DFT results

crystal, symmetry, functional, remark, transverse optical phonon frequency at the Γ point [1/cm], measured
rock-salt SrO, Fm-3m, "PET-MAD, harmonic, on a structure that the potential relaxed and DFT didn't", -, 211, zone-centre TO phonon = 227 cm⁻¹
rock-salt MgS, Fm-3m, vdW-DF-cx, -, 240, zone-centre TO phonon = 251 cm⁻¹ (NaCl type)
rocksalt calcium oxide, Fm-3m, "PET-OMAD, harmonic, on a structure that the potential relaxed and DFT didn't", -, 270, zone-centre TO phonon = 300 cm⁻¹ (infrared)
rocksalt rubidium chloride, Fm-3m, "PET-MAD, harmonic, on a structure that the potential relaxed and DFT didn't", -, 119, "zone-centre TO phonon = 118 cm⁻¹ (single crystal, far-infrared absorption)"
chalcopyrite-type zinc tin phosphide, -, r2SCAN+D4, the highest polar mode's, 361, -
B2 cesium bromide, -, LAK, -, 75.6, zone-centre TO phonon = 9.2 meV
rubidium hexafluorozirconate, P-3m1, revPBE+D3, the highest polar mode's, 472, -
platinum diselenide, P-3m1, B3LYP, it relaxed far from the starting structure; the highest polar mode's, 231, -
greenockite (cadmium sulfide), -, r2SCAN+D4, the highest polar mode's, 236, "zone-centre TO phonon = 233 cm⁻¹ (wurtzite, A1)"
pyrochlore yttrium dititanate, Fd-3m, r2SCAN+D4, the highest polar mode's, 548, -
rock-salt MnO, Fm-3m, optB88-vdW, the mean of the levels into which its lower symmetry splits it, 163, "zone-centre TO phonon = 262 cm⁻¹ (main resonance of two-oscillator fit, IR reflectivity oscillator fit)"
cesium silver bismuth bromide, Fm-3m, B3LYP, the highest polar mode's, 118, -
cubic nickel oxide, -, B3LYP, -, 348, zone-centre TO phonon = 401 cm⁻¹ (NaCl type)
monoclinic Ga2S3, Cc, r2SCAN0, the highest polar mode's, 421, "Ga2S3 (γ, F-43m): zone-centre TO phonon = 9.45 THz (298 K, infrared reflectivity)"
fluorite-type strontium chloride, -, BEEF-vdW, -, 122, "zone-centre TO phonon = 141 cm⁻¹ (fluorite, F1u mode, infrared)"
Ta3N5, Cmcm, RPBE, the highest polar mode's, 808, -